1T-VSe2 (space group P-3m1) (+4.5% shear strain between [1-100] and [11-20]) was studied in LDA (VWN), where its average DOS within approximately ±0.2 eV of the Fermi level equals 0.883 states/eV per atom, its mean Fermi speed equals 2.666 10⁵ m/s, its spin polarisation in the vicinity of the Fermi level equals 0.26 % and its maximum atom-resolved spin moment equals 0.104 μ_B.
MgLaNi2Si2 (space group P-3m1) was studied in PET-OMat-S (machine-learned potential), where its bulk elastic modulus equals 100 GPa.
Ca1 I6 Sr2 (space group P-62m) was studied in PBEsol, where its mean electronic dielectric constant ε_∞ equals 5.051, its n_avg (long-wavelength limit, mean over directions) equals 2.248 and its double refraction (n_e − n_o) equals -0.041.
Within HSE06, cristobalite-type aluminum phosphate (space group I-4) ((001) biaxial strain, ε = -2%) is found to have a lattice parameter along the a axis of 4.986 Å, a lattice parameter c of 7.471 Å, a density of 2.181 g/cc, a nearest-neighbor distance averaged over all atoms of 1.555 Å, a min. P–1NN distance of 1.519 Å and a distance from P to its farthest first-shell neighbor of 1.519 Å. Experiment gives unstrained AlPO4 (trigonal, P3121) a density of 2.566 g/cm³ (293 K).
Within r2SCAN, rhombohedral barium titanate (space group R3m) (-0.8% uniaxial strain parallel to [1-100]) is found to have a calculated minimum direct band gap of 2.972 eV. As measured, unstrained BaTiO3 (tetragonal, P4mm) has a smallest direct gap of 3.05 eV (single crystal, 298 K, from k^2 extrapolation, optical absorption edge).
Within PBEsol, WZnAl2 (space group Fmmm) (remark: doubtful: it relaxed to a cell whose proportions differ from the given one's by over 8%) is found to have an atomic volume of 14.5 Å³/atom.
Ni5 Sc1 (space group F-43m) (+1.6% (111) biaxial strain, out-of-plane dimension fixed) was studied in r2SCAN (remark: without LO-TO splitting), where its top zone-centre optical mode equals 378 cm-1.
Cu2 Sc3 Zn3 (space group P-62m) was studied in PET-OMAD-S (machine-learned potential) (remark: without LO-TO splitting), where its top zone-centre optical mode equals 238 cm-1.